Ba2PdF6(100) on a FeGa3(001) substrate
functional: r2SCAN+rVV10
W_sep: 0.80 J/m2
minimum interfacial distance: 1.92 Å
interface dipole Δ: 0.67 eV

V2AlC(0001) on a HfO2(011) (Pbca) substrate
functional: r2SCAN+rVV10
minimum interfacial distance: 1.96 Å
interface dipole Δ: 1.83 eV

crystalline Mo3TaN4 on amorphous Al2O3 with 4.5 O/nm² between them
functional: r2SCAN
remark: a learned potential made the glass; this method failed its lab check
EWF: 4.928 eV

Mo0.5W0.5S2 on PtS2
functional: r2SCAN+rVV10 with HSE06 band edges
remark: this method failed a lab check: barrier for holes
VBO (PtS2 − Mo0.5W0.5S2): -0.832 eV

TiSi(001) on a BaZnOS(010) substrate
functional: r2SCAN+rVV10
remark: this method failed a lab check: work of separation
W_sep: 0.68 J/m2

GaN(10-10) contacted by Zr3In
functional: r2SCAN
areal energy density of the interface: -1.13 J/m2

Zn3Pt gate electrode on a-SiO2
functional: r2SCAN
remark: a learned potential made the glass
EWF: 3.924 eV
vacuum work function of the electrode cleaved from the insulator: 4.230 eV
unrelaxed W_sep: 0.249 J/m2

crystalline Ti3W gate electrode on a-HfO2, interfacial oxygen 2 nm⁻²
functional: r2SCAN with HSE06 band edges
remark: a learned potential made the glass; doubtful
p-type Schottky barrier: 4.245 eV